Simulation summary

Ba2ReO3N (space group Cmcm) by r2SCAN => volume 15.4 Å^3/atom
K₂Li₂CeO₄ (space group C2/m, #12) by r2SCAN => calculated direct band gap 2.71 eV
TbHS (space group P6̄m2, #187) by r2SCAN => CBM effective mass 0.30 m₀
merwinite (tricalcium magnesium disilicate) by r2SCAN shifted to the HSE06 gap => RI at 589 nm (vibration direction 13° from a) 1.72, refractive index n_b at 589 nm 1.73, refractive index at 16° from [001] at a wavelength of 589 nm 1.74; vs experiment: refractive index 1.711 (merwinite, at 589 nm)